Computed values

PBE run on CuBi2O4 (I4/mmm, No. 139) finished: density = 9.149 g/cm³, mean distance to the nearest neighbour = 2.199 Å, lattice constant a = 3.969 Å, lattice constant c = 12.57 Å, mean distance from the Bi site to its 4 nearest neighbours = 2.361 Å; vs measured: CuBi2O4 (kusachiite, P4/ncc): density = 8.64 g/cm³ (X-ray density)